First-principles data

α-aluminium oxide in #167, La_{Al}–C_{Al} pair, C1-symmetric defect with net charge +1
functional: r2SCAN meta-GGA
average C–O bond length over 3 bonds to the defect C: 1.294 angstrom
total magnetic moment (spin contribution): 0 μB